Computed values

| Compound | Space group | Case | Method | Remark | Result |
|---|---|---|---|---|---|
| RhSi | Pnma | Li diffusion via vacancies, on Si's site, paired with a vacancy of Si, axes b < a < c | DFT (r2SCAN) | not checked against measurements; activation energies built on it missed their lab check | Em along [010] 0.74 eV; upper bound on the migration barrier for three-dimensional diffusion 1.65 eV; energy of the highest solute–vacancy exchange transition state above the lowest-energy solute–vacancy pair 0.34 eV |
| CoSi2 | Fm-3m | Bi migration by the vacancy mechanism, on Si's site, paired with a vacancy of Si | DFT (r2SCAN) | not checked against measurements; activation energies built on it missed their lab check | migration energy for three-dimensional diffusion 1.97 eV; energy of the highest solute–vacancy exchange transition state above the lowest-energy solute–vacancy pair 1.97 eV |